Simulation summary

Crystal & Symmetry & System & Method & Remark & Result & expt. \\
\hline
Al$_{3}$In$_{3}$Mn$_{2}$Ru$_{4}$ & I4/mmm, no. 139 & - & r²SCAN+rVV10 & - & formation energy -0.26 eV per atom & - \\
Ta7Mo & P4/mmm & - & PET-OMat-S (machine-learned potential) & - & lowest zone-center optical phonon frequency (negative if imaginary) 84.58 cm⁻¹ & - \\
Cd$_{2}$Hg$_{2}$SSe$_{2}$Te & C2, no. 5 & - & r2SCAN & - & density 6.599 g cm⁻³; mean nearest-neighbour distance 2.617 angstrom; lattice parameter a 13.84 angstrom; b 6.193 angstrom; c 6.192 angstrom; lattice parameter β (conventional cell) 116.5 ° & - \\
AgBi$_{2}$CuS$_{2}$Te$_{2}$ & C2, no. 5 & - & optPBE-vdW & - & volume 31.1 Å³ per atom & - \\
GaAlP2 & R3m & - & PBEsol on HSE06 bands with spin–orbit coupling & - & electron mobility (directional average, 300 K) 319.3 cm²/Vs; electron mobility in the ab plane at 300 K 294.0 cm²/Vs; c-axis electron mobility at 300 K 369.9 cm²/Vs; one-third of the trace of the hole mobility tensor at 300 K 150.5 cm²/Vs; hole mobility in the ab plane at 300 K 163.5 cm²/Vs; c-axis hole mobility at 300 K 124.5 cm²/Vs & - \\
Au$_{8}$HfZr & P4/m, no. 83 & - & N12 & - & volume 17.7 Å³ per atom & - \\
KScSeTe & R3m, no. 160 & - & TPSS & doubtful: it includes the strain energy of another functional's geometry & formation energy -1.50 eV per atom & - \\
MoNbSeTe$_{3}$ & P3m1, no. 156 & +3% biaxial (0001) strain at constant perpendicular cell length & rMGGAC & - & magnetization M 0.14 μB/atom & - \\
CuAu-ordered copper aluminum disulfide & - & pressure: 9 GPa & r2SCAN & - & lattice parameter a 3.615 angstrom; c 5.150 angstrom; density 3.815 g cm⁻³; mean nearest-neighbour distance 2.219 angstrom; shortest Cu–neighbor distance in the first coordination shell 2.220 angstrom; longest Cu–neighbour distance in the first coordination sphere 2.220 angstrom & CuAlS2 (chalcopyrite, I-42d) at ambient pressure: density 3.47 g/cm³ \\
Lu$_{2}$O$_{4}$S$_{3}$Sc$_{2}$ & Amm2, no. 38 & - & PBEsol & - & bulk modulus 114 GPa & - \\
AlAsGaIn$_{2}$P$_{3}$ & Cm, no. 8 & - & SCAN & - & theoretical VBM–CBM gap 1.29 eV & - \\
MoS$_{3}$SeW & P3m1, no. 156 & - & GFN1-xTB (tight binding) & doubtful: it relaxed to a cell whose proportions differ from the given one's by over 8%; without LO-TO splitting & highest Γ-point phonon frequency 421 cm⁻¹ & - \\
H$_{6}$LuRh & R-3m, no. 166 & - & rSCAN & doubtful: it includes the strain energy of another functional's geometry & formation energy -0.40 eV per atom & - \\
BrH$_{3}$Sr$_{2}$ & P-3m1, no. 164 & - & SOGGA & - & m$_{e}$* 0.48 m_e & - \\
Au$_{2}$InSi$_{3}$ & P-4m2, no. 115 & - & MS2 & - & volume 19.3 Å³ per atom & - \\
InPt$_{6}$Sc & P4/mmm, no. 123 & - & r2SCAN & - & phonon-induced electrical resistivity parallel to the basal plane at 300 K 17.14 micro-ohm cm; 300 K lattice-scattering resistivity along c 19.80 micro-ohm cm; EPC constant λ 0.312; electronic mean free path ℓ at 300 K 8.387 nm & - \\
lithium metavanadate & Cm, no. 8 & - & BEEF-vdW & - & formation energy -2.41 eV per atom & - \\
CuGeTi & I4/mmm, no. 139 & - & PBEsol+SOC & - & DOS within ~0.2 eV of E$_{F}$ 0.375 states/eV per atom & - \\
Fr$_{2}$I$_{6}$InTl & Fm-3m, no. 225 & same cell size and shape as Fr$_{2}$TlInBr$_{6}$ & r2SCAN & - & static relative permittivity 12.6 & - \\
BaSr2SnC & P4/mmm & - & HSE06 & - & theoretical VBM–CBM gap 0.00 eV & - \\
Al$_{2}$IrPt$_{2}$ & P-3m1, no. 164 & - & WC & - & DOS within ~0.2 eV of E$_{F}$ 0.243 states/eV per atom & - \\
In$_{2}$TaTi & P4/mmm, no. 123 & - & PBEsol & - & lowest zone-center optical phonon frequency (negative if imaginary) 89.72 cm⁻¹ & - \\
SrCaAuBi & F-43m & - & MACE-MPA-0 (machine-learned potential) & without LO-TO splitting & highest Γ-point phonon frequency 137 cm⁻¹ & - \\
beryllium selenide & P4$_{2}$/mnm, no. 136 & [001] axis strained uniaxially by -2% & PET-MAD-S 1.6 (machine-learned potential) & - & lowest zone-center optical phonon frequency (negative if imaginary) 41.88 cm⁻¹; isotropic average of the lattice thermal conductivity tensor at 300 K 40.02 W/m·K; κ$_{L}$ perpendicular to c at 300 K 32.52 W/m·K; lattice thermal conductivity κ$_{L}$ along c at 300 K 55.04 W/m·K; orientation-averaged phonon thermal conductivity at 300 K for isotopically pure material 52.95 W/m·K & - \\